First-principles data

## Al4TeSe2S in P3m1
PET-OMat-S+D3(BJ) (machine-learned potential) results
bulk elastic modulus: 29 GPa